{"formula": "Rh5Cu", "sg": "C2/m", "case": "(110) surface, 6.8 Å film", "xc": "DFT-HSE06", "work function [eV]": 4.37}
{"formula": "tetragonal ordered Sn0.2Ge0.8 (110) surface", "sg": "No. 88", "case": "H-terminated 9.8 Å slab", "xc": "DFT-HSE06", "calculated lowest direct bandgap [eV]": 1.942}